Computed values

Zn15PdTe15 in Pmn21
functional: DFT-r2SCAN
formation enthalpy: -0.49 eV atom⁻¹

Mg2SnGeP4 in Pc, #7
functional: DFT-HSE06
theoretical E_gap: 2.15 eV

Li2HfN2 in P63/mmc
functional: DFT-PBEsol
density ρ: 7.47 g/cm³
energy above the convex hull of competing phases: 171 meV atom⁻¹

Li2S2O7 in Pnma, #62
functional: DFT-r2SCAN
density ρ: 2.40 g/cm³
energy above the convex hull of competing phases: -44 meV atom⁻¹
energy of cohesion: 4.40 eV atom⁻¹

1T-NbTe2 in P-3m1
functional: r2SCAN+rVV10
density ρ: 7.09 g/cm³
energy above the convex hull of competing phases: 33 meV atom⁻¹
energy of cohesion: 4.44 eV atom⁻¹
DOS at the Fermi level: 0.57 per eV per atom
measured: NbTe2 (hexagonal): density 7.6 g/cm³ (298 K)

Sc4P3 in R-3m, #166, (01-18) face
functional: DFT-r2SCAN
work function: 3.72 eV

Co2NbAl in I4/mmm, #139, (101) face
functional: DFT-r2SCAN
work function: 4.38 eV

Co2Mn3O9 in P-1, #2
functional: r2SCAN+U
formation enthalpy: -1.56 eV atom⁻¹

Zr2MoO7 in P21/c
functional: DFT-r2SCAN
formation enthalpy: -3.01 eV atom⁻¹

GaSbO4 in I4_1md, #109
functional: r2SCAN+rVV10
formation enthalpy: -1.86 eV atom⁻¹

LiGa2SbSe2 in P63mc
functional: r2SCAN+rVV10
density ρ: 4.70 g/cm³
energy above the convex hull of competing phases: 12 meV atom⁻¹
energy of cohesion: 3.40 eV atom⁻¹

MoAuB2 in P3m1, #156
functional: DFT-r2SCAN
density ρ: 11.49 g/cm³
energy above the convex hull of competing phases: 216 meV atom⁻¹
energy of cohesion: 5.48 eV atom⁻¹
DOS at the Fermi level: 0.41 per eV per atom

ZnTiN2 in Cc
functional: DFT-HSE06
theoretical minimum direct energy gap: 3.20 eV

Pd4Be19 in P-43m, #215, non-spin-polarized
functional: r2SCAN+rVV10
average volume per atom: 9.3 Å³ per atom

ScMo3N6 in P6_3/mcm, #193, (11-25) face
functional: DFT-r2SCAN
specific surface energy: 2.76 J/m2

Zr2TiSi2 in P4/mbm, (211) surface
functional: DFT-r2SCAN
specific surface energy: 1.98 J/m2

Ca3TeO6 in Ia-3, #206
functional: DFT-HSE06
theoretical minimum direct energy gap: 3.54 eV
theoretical Eg (with SOC): 3.44 eV

Mn4Co5Sb4 in I4/m
functional: DFT-r2SCAN
incompressibility: 54 GPa

Sr3Pd2O5 in Immm, interstitial H
functional: the study of a defect (r2SCAN, against HSE06's band edges)
defect formation energy at mid-gap under the most favorable growth conditions: 0.22 eV

CaTh4Ge5 in I4/m, #87
functional: DFT-r2SCAN
incompressibility: 76 GPa

NaAgSnTe2 in Pnma, #62, H interstitial (H(i))
functional: r2SCAN+rVV10, against HSE06's band edges
depth of the donor charge transition level from the CBM: 0.71 eV
acceptor level above the VBM: 0.56 eV
ionization energy of the deepest defect level, measured from the nearer band edge: 0.56 eV
E_f(H_i⁺, EF = E_VBM): 1.12 eV

Pr2IrAg in P2_1/m, #11, (100) face
functional: RPBE
E_ads(H) from RPBE: -0.57 eV

LiGaZrSn2Ta2O13 in C222_1, #20
functional: DFT-HSE06
theoretical minimum direct energy gap: 3.93 eV
theoretical Eg (with SOC): 3.93 eV
density ρ: 7.09 g/cm³
energy above the convex hull of competing phases: 46 meV atom⁻¹

InS in Pnnm, interstitial H
functional: r2SCAN, against HSE06's band edges
depth of the donor charge transition level from the CBM: 0.50 eV
ionization energy of the deepest defect level, measured from the nearer band edge: 0.50 eV
acceptor level above the VBM: 1.70 eV
E_f(H_i⁺, EF = E_VBM): 0.11 eV